Simulation summary

the reaction CH2CHC* → CHCHC* + H* on Ni/Si-terminated NiSi(010) (axes b < a < c) / rev-vdW-DF2 / carbon-hydrogen distance in the activated complex (bond being broken): 1.73 Å / magnitude of the TS imaginary frequency with the slab atoms held fixed: 835 cm^-1 / Bader charge on the adsorbate in the transition state (net): -2.15 e / ZPE correction to E_a,fwd: -0.15 eV
Ru(0001) (clean surface), reaction C6H17N2Si* + H2O → SiMe2(NMe2)2 + OH* at a full inhibitor layer of bis(dimethylamino)dimethylsilane (bound by SiMe2(NMe2)2 → SiC6H17N2* + ½ H2; 1.9 per nm²), 1.57 nm² surface unit cell, gas-phase pressure of 10 Pa / transition-state theory on optB88-vdW//r2SCAN+rVV10 (remark: r2SCAN+rVV10 missed its lab check on layers' densities and losses; the reference surface relaxed to a lower form) / Arrhenius activation energy of the surface reaction starting from the adsorbed state at 250 °C: 0.72 eV / log10 of the first-order rate constant for reaction of the adsorbed species, in s⁻¹, at 250 °C: 4.6 / log10(k_−1/s⁻¹) for the reverse step at 250 °C: 5.4 / −k_B d ln k_des/d(1/T) of the gaseous product at 250 °C: 0.83 eV / log10(k_des/s⁻¹) of the gaseous product at 250 °C: 11.9 / log10 of the probability of reaction per gas-surface collision at 250 °C: -7.5
IrO2 (space group P42/mnm), Al migration by the interstitial mechanism / r²SCAN (remark: not checked against measurements) / migration energy along [001]: 0.47 eV / migration barrier in all three dimensions: 2.04 eV / solution energy at the highest saddle point, relative to bulk Al: -0.91 eV
a-InGaZnO₄ (cooling rate 270 K/ps), O atom (bonded to 4 Zn; 2.75 Å from the defect) at an O vacancy holding one H (charge +1; as H on metal; the missing O was bonded to 1 In, 1 Ga and 2 Zn; nearest metals Ga at 1.9 Å, Zn at 2.0 Å, In at 2.1 Å, Zn at 2.6 Å and Ga at 3.5 Å) / HSE06 on r2SCAN geometries (remark: such values missed their lab check; a learned potential made the glass) / ¹⁷O quadrupole coupling C_Q (eQV_zz/h): -2.73 MHz